Mg4SnO5 [I4] by r2SCAN+rVV10 -> net magnetization 0.00 μB per atom
CsSr4YAs4 [P2/m] by r²SCAN -> net magnetization 0.00 μB per atom